Computed values

HSE06 on r2SCAN geometries run on amorphous multicomponent oxide with In, Ga and Zn cations in a mole ratio of 2:3:1, Ga atom (bonded to 5 O; 3.73 Å from the defect) at an O vacancy holding one H (charge -1; as H on metal; the missing O was bonded to 2 In, 1 Ga and 1 Zn; nearest metals In at 1.7 Å, Zn at 2.2 Å, Ga at 2.3 Å, In at 3.1 Å and Ga at 3.4 Å) (remark: such values missed their lab check; a learned potential made the glass; it may ionize in a larger cell; metals trap two of the electrons, and in HSE06 such forms are almost never as stable as charge +1) finished: nuclear quadrupole coupling constant C_Q of ⁷¹Ga = 13.3 MHz
HSE06 on r2SCAN geometries run on a-Ga-Zn-O (cation ratio Ga:Zn = 1:5), Ga atom (bonded to 4 O; 2.34 Å from the defect) at interstitial H (charge -1; as a hydroxyl; nearest metals Ga at 2.3 Å, Zn at 2.6 Å, Zn at 2.7 Å, Ga at 2.7 Å and Ga at 3.4 Å) (remark: such values missed their lab check; a learned potential made the glass; metals trap two of the electrons, and in HSE06 such forms are almost never as stable as charge +1) finished: nuclear quadrupole coupling constant C_Q of ⁷¹Ga = -13.8 MHz
LAK on r2SCAN geometries run on Ga2O3 in the amorphous phase, Ga atom (bonded to 5 O; 3.01 Å from the defect) at interstitial H (charge -1; as H on metal; nearest metals Ga at 1.6 Å, Ga at 1.8 Å, Ga at 2.8 Å, Ga at 2.8 Å and Ga at 3.0 Å) (remark: such values missed their lab check; a learned potential made the glass; usually not the lowest form at this charge; includes a lasting rearrangement of the glass) finished: nuclear quadrupole coupling constant C_Q of ⁷¹Ga = -12.6 MHz
HSE06 on r2SCAN geometries run on a-In-Ga-O (cation ratio In:Ga = 1:5), Ga atom (bonded to 4 O at 1.82 to 1.89 Å), quenched structure 5, no defects (remark: such values missed their lab check; a learned potential made the glass) finished: nuclear quadrupole coupling constant C_Q of ⁷¹Ga = -18.7 MHz
r2SCAN run on a-In-Ga-O (cation ratio In:Ga = 2:1), Ga atom (bonded to 4 O; 3.95 Å from the defect) at an O vacancy holding one H (charge +1; as H on metal; the missing O was bonded to 4 In; nearest metals In at 2.1 Å, In at 2.1 Å, In at 2.4 Å, In at 2.5 Å and Ga at 3.4 Å) (remark: such values missed their lab check; a learned potential made the glass) finished: nuclear quadrupole coupling constant C_Q of ⁷¹Ga = -23.9 MHz, electric-field-gradient (EFG) asymmetry η = 0.89
r2SCAN run on amorphous Ga-Zn oxide (Ga:Zn = 5:1), Ga atom (bonded to 5 O at 1.85 to 2.01 Å), defect-free, quenched sample 8 (remark: such values missed their lab check; a learned potential made the glass) finished: nuclear quadrupole coupling constant C_Q of ⁷¹Ga = 6.6 MHz, electric-field-gradient (EFG) asymmetry η = 0.21
LAK on r2SCAN geometries run on amorphous multicomponent oxide with In, Ga and Zn cations in a mole ratio of 1:4:1, Ga atom (bonded to 4 O; 3.02 Å from the defect) at interstitial H (charge +1; as a hydroxyl; nearest metals Ga at 2.3 Å, Ga at 2.4 Å, Ga at 2.7 Å, Ga at 3.0 Å and Ga at 3.0 Å) (remark: such values missed their lab check; a learned potential made the glass) finished: nuclear quadrupole coupling constant C_Q of ⁷¹Ga = 12.2 MHz
r2SCAN run on amorphous multicomponent oxide with In, Ga and Zn cations in a mole ratio of 3:2:1, Ga atom (bonded to 4 O; 3.45 Å from the defect) at an O vacancy holding one H (charge -1; as H on metal; the missing O was bonded to 1 In and 2 Ga; nearest metals Ga at 1.8 Å, In at 2.4 Å, Ga at 2.8 Å, In at 3.4 Å and Ga at 3.5 Å) (remark: such values missed their lab check; a learned potential made the glass; it may ionize in a larger cell; metals trap two of the electrons, and in HSE06 such forms are almost never as stable as charge +1) finished: nuclear quadrupole coupling constant C_Q of ⁷¹Ga = -9.5 MHz, electric-field-gradient (EFG) asymmetry η = 0.85
r2SCAN run on amorphous In-Ga-Zn oxide (In:Ga:Zn = 2:1:1), Ga atom (with a share of the trapped electrons; neighbours O at 1.94, 2.04 and 2.04 Å; H at 1.73 Å; nearest metal In at 2.66 Å; 1.53 Å from the defect) at an O vacancy holding one H (charge -1; as H on metal; the missing O was bonded to 1 In, 1 Ga and 1 Zn; nearest metals Ga at 1.5 Å, In at 1.9 Å, Zn at 2.4 Å, Ga at 3.4 Å and Ga at 3.6 Å) (remark: such values missed their lab check; a learned potential made the glass; it may ionize in a larger cell; metals trap two of the electrons, and in HSE06 such forms are almost never as stable as charge +1) finished: nuclear quadrupole coupling constant C_Q of ⁷¹Ga = 15.0 MHz, electric-field-gradient (EFG) asymmetry η = 0.67
r2SCAN run on a-Ga-Zn-O (cation ratio Ga:Zn = 2:1), Ga atom (bonded to 4 O at 1.82 to 1.87 Å), quenched structure 6, no defects (remark: such values missed their lab check; a learned potential made the glass) finished: nuclear quadrupole coupling constant C_Q of ⁷¹Ga = 19.6 MHz, electric-field-gradient (EFG) asymmetry η = 0.68
LAK on r2SCAN geometries run on amorphous In-Ga oxide (In:Ga = 1:2), Ga atom (bonded to 4 O; to 6 O without the defect; 2.28 Å from the defect) at an O vacancy holding two H (charge 0; as two H on metals; the missing O was bonded to 3 Ga; nearest metals Ga at 1.9 Å, Ga at 2.3 Å, Ga at 2.7 Å, Ga at 3.0 Å and Ga at 3.3 Å) (remark: such values missed their lab check; a learned potential made the glass; includes a lasting rearrangement of the glass) finished: nuclear quadrupole coupling constant C_Q of ⁷¹Ga = 23.6 MHz
r2SCAN run on a-Ga-Zn-O (cation ratio Ga:Zn = 1:1), Ga atom (bonded to 4 O; 3.78 Å from the defect) at an O vacancy holding two H (charge 0; as two H on metals; the missing O was bonded to 2 Ga and 1 Zn; nearest metals Ga at 1.8 Å, Ga at 2.1 Å, Zn at 2.1 Å, Ga at 3.5 Å and Zn at 3.7 Å) (remark: such values missed their lab check; a learned potential made the glass) finished: nuclear quadrupole coupling constant C_Q of ⁷¹Ga = -20.6 MHz, electric-field-gradient (EFG) asymmetry η = 0.72
r2SCAN run on a-InGaZnO4 (low density, 5.53 g/cc), Ga atom (bonded to 5 O; to 6 O without the defect; 3.87 Å from the defect) at an O vacancy with one H 2.7 Å away (charge -1; as H on metal; the missing O was bonded to 1 Ga and 2 Zn; the metals nearest to the vacant site are Ga at 1.4 Å, Zn at 1.8 Å, Ga at 2.9 Å, Zn at 3.4 Å and Ga at 3.7 Å) (remark: such values missed their lab check; a learned potential made the glass; metals trap two of the electrons, and in HSE06 such forms are almost never as stable as charge +1) finished: nuclear quadrupole coupling constant C_Q of ⁷¹Ga = -27.7 MHz, electric-field-gradient (EFG) asymmetry η = 0.83
HSE06 on r2SCAN geometries run on amorphous multicomponent oxide with In, Ga and Zn cations in a mole ratio of 1:3:2, Ga atom (bonded to 4 O; 2.96 Å from the defect) at an O vacancy with one H 3.6 Å away (charge -1; as H on metal; the missing O was bonded to 1 Ga and 3 Zn; the metals nearest to the vacant site are Zn at 1.2 Å, Ga at 1.6 Å, Zn at 2.4 Å, Ga at 3.0 Å and Ga at 3.5 Å) (remark: such values missed their lab check; a learned potential made the glass; metals trap two of the electrons, and in HSE06 such forms are almost never as stable as charge +1) finished: nuclear quadrupole coupling constant C_Q of ⁷¹Ga = 23.0 MHz
HSE06 on r2SCAN geometries run on amorphous In-Ga-Zn oxide (In:Ga:Zn = 3:1:1), Ga atom (bonded to 4 O at 1.79 to 1.87 Å), defect-free, quenched sample 8 (remark: such values missed their lab check; a learned potential made the glass) finished: nuclear quadrupole coupling constant C_Q of ⁷¹Ga = 13.3 MHz
LAK on r2SCAN geometries run on amorphous In-Ga-Zn oxide (In:Ga:Zn = 1:3:6), Ga atom (bonded to 5 O; 3.46 Å from the defect) at an O vacancy holding one H (charge +1; as H on metal; the missing O was bonded to 1 In, 1 Ga and 2 Zn; nearest metals Zn at 1.9 Å, Zn at 2.0 Å, Ga at 2.4 Å, In at 2.4 Å and Zn at 2.9 Å) (remark: such values missed their lab check; a learned potential made the glass) finished: nuclear quadrupole coupling constant C_Q of ⁷¹Ga = -26.4 MHz
LAK on r2SCAN geometries run on amorphous multicomponent oxide with In, Ga and Zn cations in a mole ratio of 5:1:6, Ga atom (neighbours O at 1.83, 1.86 and 1.88 Å; H at 1.57 Å; nearest metal In at 3.05 Å; 1.57 Å from the defect) at an O vacancy with one H 3.2 Å away (charge -1; as H on metal; the missing O was bonded to 1 In, 1 Ga and 1 Zn; the metals nearest to the vacant site are In at 1.7 Å, In at 2.0 Å, In at 2.3 Å, Zn at 2.3 Å and Zn at 3.7 Å) (remark: such values missed their lab check; a learned potential made the glass; the structure isn't a minimum in HSE06; metals trap two of the electrons, and in HSE06 such forms are almost never as stable as charge +1) finished: nuclear quadrupole coupling constant C_Q of ⁷¹Ga = -17.4 MHz, electric-field-gradient (EFG) asymmetry η = 0.54
HSE06 on r2SCAN geometries run on a-Ga-Zn-O (cation ratio Ga:Zn = 1:2), Ga atom (bonded to 4 O; 3.35 Å from the defect) at an O vacancy holding one H (charge +1; as H on metal; the missing O was bonded to 1 Ga and 3 Zn; nearest metals Ga at 1.8 Å, Zn at 2.0 Å, Zn at 2.3 Å, Zn at 3.1 Å and Ga at 3.4 Å) (remark: such values missed their lab check; a learned potential made the glass; includes a lasting rearrangement of the glass) finished: nuclear quadrupole coupling constant C_Q of ⁷¹Ga = 16.4 MHz
HSE06 on r2SCAN geometries run on amorphous In-Ga oxide (In:Ga = 1:1), Ga atom (bonded to 4 O and 1 H; to 5 O without the defect; 2.08 Å from the defect) at an O vacancy with one H 3.0 Å away (charge +1; as H on metal; the missing O was bonded to 2 In and 2 Ga; the metals nearest to the vacant site are In at 2.2 Å, Ga at 2.4 Å, Ga at 2.4 Å, In at 2.8 Å and Ga at 3.4 Å) (remark: such values missed their lab check; a learned potential made the glass) finished: nuclear quadrupole coupling constant C_Q of ⁷¹Ga = 22.4 MHz
r2SCAN run on amorphous In-Ga-Zn oxide (In:Ga:Zn = 2:1:3), Ga atom (bonded to 4 O; 3.99 Å from the defect) at an O vacancy (charge 0; the missing O was bonded to 1 In, 1 Ga and 2 Zn; nearest metals Zn at 1.6 Å, Zn at 1.6 Å, In at 2.0 Å, Ga at 2.3 Å and Zn at 3.3 Å) (remark: such values missed their lab check; a learned potential made the glass) finished: nuclear quadrupole coupling constant C_Q of ⁷¹Ga = 13.2 MHz, electric-field-gradient (EFG) asymmetry η = 0.79